Within harmonic transition-state theory on r2SCAN+rVV10//rev-vdW-DF2, cleavage of one Mo–(CH3)3CN bond in adsorbed Mo((CH3)3CN)2(N(CH3)2)2 to give Mo((CH3)3CN)(N(CH3)2)2* + (CH3)3CN* on the Mo(321) slab precovered by 9.0 NH species per nm² (surface cell area 1.67 nm²) (remark: the same calculation in rev-vdW-DF2 missed its lab check on clean surfaces' barriers; the barrier may be far too high, as the path may not begin at the reactant's lowest pose; the layer rearranges into a higher form than its reference, and a lower one may exist; the search may have missed a lower arrangement of the layer; DFT didn't follow the whole path; may be too fast, as any rise to the separated fragments isn't counted) is found to have a log10 of the reactive sticking coefficient at 300 °C, neglecting site blocking by the layer of -10.7. the elementary step BH3* → BH2* + H* on F-covered Ir(211) with 14.6 preadsorbed F atoms per nm² (surface cell area 1.09 nm²) was studied in harmonic transition-state theory on r2SCAN+rVV10//rev-vdW-DF2 (remark: the same calculation in rev-vdW-DF2 missed its lab check on clean surfaces' barriers; the layer has a lower arrangement that the search missed; the barrier may be far too high, as the path may not begin at the reactant's lowest pose; the saddle has no imaginary mode on a rigid slab; the layer rearranges into a higher form than its reference, and a lower one may exist; any barrier to entering the layer is left out; the saddle is mainly another motion than the bond's breaking), where its log10 of the reactive sticking coefficient at 300 °C, neglecting site blocking by the layer equals 0.0. the reaction Ru(tmm)(CO)3* → Ru(CO)3* + tmm* on Ru(0001) precovered with 7.5 CO per nm² (1.59 nm² cell, tmm: trimethylenemethane) was studied in harmonic transition-state theory on RPBE//rev-vdW-DF2 (remark: a lower path may have been missed; only an estimate, as no saddle converged; may be too fast, as any rise to the separated fragments isn't counted), where its log10 of the reactive sticking coefficient at 300 °C, neglecting site blocking by the layer equals -30.1. Within harmonic transition-state theory on optB88-vdW//rev-vdW-DF2, the reaction Rh(cod)(Cp)* → Rh(Cp)* + cod* on Rh(111) precovered with 5.1 H per nm² (1.57 nm² cell, cod: 1,5-cyclooctadiene) (remark: the same calculation in rev-vdW-DF2 missed its lab check on clean surfaces' barriers; any barrier to entering the layer is left out; DFT didn't follow the whole path; may be too fast, as any rise to the separated fragments isn't counted) is found to have a log10 of the reactive sticking coefficient at 300 °C, neglecting site blocking by the layer of -3.4.